| Formula | Symmetry | Case | Functional | Vacuum work function [eV] |
|---|---|---|---|---|
| ZrPt2In7 | I4/mmm | (118) surface | r²SCAN | 4.23 |
| intermetallic In3GaBi4 | P-43m | (210)-oriented surface | r2SCAN+rVV10 | 4.25 |
| dysprosium selenide (Dy4Se3) | R-3m | (0001)-oriented surface | r2SCAN+rVV10 | 3.79 |
| AlV2O4 | Fd-3m | (101) surface | r²SCAN | 2.77 |
| calcium indium phosphide (CaIn2P2) | P6_3/mmc | (10-10)-oriented surface | r²SCAN | 3.44 |
| cobalt silicide (Co5Si) | Pmmn | (130)-oriented surface | r²SCAN | 4.97 |
| D022 NbNi3 | - | (110)-oriented surface, nonmagnetic calculation | r²SCAN | 4.58 |
| L12 NbZn3 | - | (111)-oriented surface | r2SCAN+rVV10 | 4.13 |
| Fe2CoSn3 | Cmmm | (110) surface | r²SCAN | 4.30 |
| intermetallic LiRh2Bi | Fm-3m | (331)-oriented surface | r²SCAN | 3.90 |
| Y3GaN | Pm-3m | (110) surface | r²SCAN | 2.69 |
| hafnium niobium silicide (Hf2NbSi2) | P4/mbm | (310)-oriented surface | r²SCAN | 4.16 |
| nickel indium silicide (Ni6InSi) | P4/mmm | (112)-oriented surface, nonmagnetic calculation | LDA | 5.06 |
| intermetallic HfZrTc2 | Fm-3m | (110)-oriented surface | r2SCAN+rVV10 | 4.45 |
| intermetallic Y5Ir3 | P4/ncc | (321)-oriented surface | r²SCAN | 3.18 |
| Nb6Si5 | Ibam | (010) surface | r²SCAN | 4.39 |